First-principles data

When In3P2As(11-20) (space group P3m1) (thickness t = 6.4 Å) is calculated with DFT (r2SCAN), the surface energy per unit area is 0.70 J/m^2.
When FeB-type TiSi(100) (thickness t = 9.7 Å) is calculated with DFT (PBEsol), the surface energy per unit area is 2.60 J/m^2.
We ran rigid-ion Morse (force field) on TiSiO4(010) (space group Pmc2_1) (thickness t = 15.3 Å) and found that its surface energy per unit area is 1.74 J/m^2.
We ran DFT (PBE) on monoclinic AlGaO3(110) (space group C2/m) (thickness t = 8.7 Å) (remark: doubtful: it includes the strain energy of another functional's geometry) and found that its surface energy per unit area is 1.62 J/m^2.